Formula	Case	Theory	Remark	Result
α-Al$_{2}$O$_{3}$ (0001) (hydroxylated, bridging OH: 15.3 nm⁻²)	surface O atom (bonded to H and Al, and to Ta of the adsorbate; donating 2 H bonds to O; 0.4 Å above the adsorbate-free surface's top heavy atom) beside intact adsorbed TaF5, adsorbate coverage of 0.73 per nm²	PBEsol ΔSCF on r2SCAN+rVV10 geometries	its lab check passed, but had no case like this; a bond of the surface opens	O 1s binding energy (referenced to the vacuum level of the adsorbate-free surface, calibrated to one measured line) 536.43 eV; O 1s binding energy shift relative to the substrate peak 2.08 eV
low-density amorphous InGaZnO$_{4}$ (5.24 g/cm³)	O atom (bonded to 1 Ga and 2 Zn; 3.56 Å from the defect) at interstitial H (charge -1; as H on metal; nearest metals Zn at 1.6 Å, Zn at 1.8 Å, Zn at 3.3 Å, Ga at 3.4 Å and Ga at 3.7 Å)	DFT (r2SCAN)	such values missed their lab check; a learned potential made the glass; usually not the lowest form at this charge; the sign means little, as η is near 1	¹⁷O NMR quadrupolar coupling parameter C_Q 4.08 MHz; η (EFG) 0.95
gas-phase reaction AlCl2(OEt) → AlCl2 + OEt	-	a collision-limit estimate on r2SCAN-D4//PBE0-D3(BJ)	not checked against measurements	log₁₀ of the upper-bound high-pressure-limit rate coefficient in s⁻¹ at 200 °C -29.4; log₁₀ of the upper-bound high-pressure-limit rate coefficient in s⁻¹ at 300 °C -20.9; log₁₀ of the upper-bound high-pressure-limit rate coefficient in s⁻¹ at 400 °C -14.9
bare W(110) surface	reaction Hf(NMe2)4 → Hf(NMe2)3* + NMe2* (Hf(NMe2)4 = tetrakis(dimethylamido)hafnium) at a full inhibitor layer of 1-hexyne (bound by BuCCH → C6H9* + ½ H2; 5.4 per nm²), less one molecule per cell,, simulation cell cross-section 1.48 nm²	rev-vdW-DF2//r2SCAN+rVV10	not checked against measurements; from a constrained structure, not a true saddle	apparent barrier (transition state vs. separated reactants) 4.27 eV; ΔE‡ (from the adsorbed state) 4.75 eV; transition-state energy difference between the inhibited and uninhibited surfaces (inhibited − uninhibited, each at its best site) 7.27 eV